crystal  space group  system  functional  remark  mean electron effective mass [m_e]  lab value
Li$_{5}$AgCl$_{6}$  C2/m  -  LDA  -  0.53  -
Sc$_{2}$YAlO$_{6}$  P$\bar{6}$m2  -  SCAN  -  0.63  -
CaBe$_{2}$N$_{2}$  P$\bar{3}$m1  -  LDA  -  0.63  -
Ca$_{4}$IBr$_{7}$  Cm  -  TPSS  -  0.75  -
Ca$_{2}$TiPbO$_{6}$  P4/mmm  -  PBEsol  -  0.22  -
Al2SbAs  Ima2  -  PBEsol  -  0.12  -
galena (lead monosulfide)  -  -  r2SCAN  -  0.17  electron mass = 0.16 m_e (300 K, n-type, 1-17e17 cm-3, apparent Faraday mass assuming spherical energy surfaces, Faraday rotation)
CsLuC2O6  C2/c  at 20 GPa  PBE+D3(BJ)  -  1.40  -
Y$_{3}$Sc$_{2}$InN$_{6}$  P3m1  -  PBE  -  0.35  -
diindium trioxide (In$_{2}$O$_{3}$)  P$\bar{3}$m1  -  PBEsol  -  0.12  In2O3 (Ia-3): electron mass = 0.3 m_e (crystalline)
WMoSe$_{2}$Te$_{2}$  P3m1  (0001) plane strained biaxially by +1%  rev-vdW-DF2  -  0.57  -
Na$_{2}$La$_{2}$Si$_{3}$O$_{10}$  I4/mmm  (001) plane strained biaxially by -2.4%  PBEsol  -  1.17  -
Na$_{2}$TaNbO$_{6}$  Pmm2  pressurized to 6 GPa  LAK  doubtful  0.48  -
Pt$_{3}$PO$_{4}$F$_{3}$  R3  -  PBEsol  -  0.80  -
pyrophanite (MnTiO3)  R-3  on the lattice of ZnTiO3  r2SCAN  -  2.04  -
strontium metagermanate (SrGeO$_{3}$)  R32  pressurized to 20 GPa  LDA  -  0.38  -